First-principles data

Hf2Mo in I4/mmm was studied in r2SCAN meta-GGA (remark: without LO-TO splitting), where its highest-frequency Γ mode without LO–TO splitting equals 156 cm⁻¹. SnZnSe2 in R3m (at 1 GPa) was studied in rVV10 (remark: without LO-TO splitting), where its highest-frequency Γ mode without LO–TO splitting equals 229 cm⁻¹.